DFT results

compound  theory  remark  diffusion barrier of the Mo_IrV_Ir pair along [001] [eV]  diffusion barrier of the Mo_IrV_Ir pair along [1-20] [eV]  migration energy of the Mo interstitial or interstitialcy along [001] [eV]  migration energy of the Mo interstitial or interstitialcy along [1-20] [eV]
Mo diffusion along the Σ5 (210)[001] symmetric tilt grain boundary in fcc Ir  PBEsol  the same calculation in r2SCAN missed its lab check  1.74  2.07  1.51  1.92